First-principles data

r²SCAN gives Cr at the (11-22)[1-100] symmetric tilt grain boundary in hcp Ru (substituting for Ru 2.3 Å from the boundary plane, one solute atom per 0.95 nm²) (remark: this method missed its lab check) an E_seg vs. substitutional solute in bulk Ru (E_seg < 0: segregation favored) of -0.03 eV.

r2SCAN+rVV10 gives Al at the coincidence interface of Ru(0001) with two sheets of graphene (one solute atom per 0.82 nm², matched at 13:16 surface cells, rotated by 13.9°, graphene strained by -1% and -1%) (remark: not checked against measurements; an idealized interface, with no sites tried inside the graphene) an impurity segregation energy from substitutional solution in bulk ruthenium, energetically most favourable site (negative if bound) of -0.91 eV.

r²SCAN gives Cl at the coincidence interface of Ru(0001) with N-terminated wurtzite AlN(000-1) (substituting for Ru 1.0 Å from the interface plane, one solute atom per 0.76 nm², matched at 4:3 surface cells, rotated by 30°, AlN strained by 0.5% and 0.5%) (remark: not checked against measurements; an idealized interface, with no sites tried inside the AlN) an E_seg vs. substitutional solute in bulk Ru (E_seg < 0: segregation favored) of -1.76 eV.

GGA-PBEsol predicts that Mn at the Ru(0001)/TiN(001) coincidence interface (interfacial solute density of one atom per 1.01 nm², 16:11 surface cells in coincidence at 4.3°, TiN side strained by 3.1% and -0.2%) (remark: not checked against measurements; an idealized interface, with no sites tried inside the TiN) has an impurity segregation energy from substitutional solution in bulk ruthenium, energetically most favourable site (negative if bound) of -0.28 eV.

r²SCAN predicts that Sn at the coincidence-site interface formed by Ru(0001) and WC-structure TaN(0001) with Ta termination (substituting on the most open Ru site, one solute atom per 1.01 nm², matched at 16:13 surface cells, rotated by 13.9°, TaN strained by 2.2% and 2.2%) (remark: not checked against measurements; an idealized interface, with no sites tried inside the TaN) has an E_seg vs. substitutional solute in bulk Ru (E_seg < 0: segregation favored) of -0.46 eV.

GGA-PBEsol predicts that Ni at the coincidence interface of Ru(0001) with Ti(0001) (one solute atom per 1.01 nm², matched at 16:13 surface cells, rotated by 13.9°, Ti strained by 2.2% and 2.2%) (remark: not checked against measurements; an idealized interface, with no sites tried inside the Ti) has an impurity segregation energy from substitutional solution in bulk ruthenium, energetically most favourable site (negative if bound) of -0.61 eV.

r²SCAN predicts that interfacial Fe in the Ru(0001)/β-Si3N4(0001) coincidence-lattice supercell (Ru replaced by a solute atom 1.1 Å from the interface, coverage one solute per 1.58 nm², 25 and 3 surface cells matched, relative rotation 30°, Si3N4 strained 2.6% and 2.6%) (remark: not checked against measurements; an idealized interface, with no sites tried inside the Si3N4) has an E_seg vs. substitutional solute in bulk Ru (E_seg < 0: segregation favored) of -0.35 eV.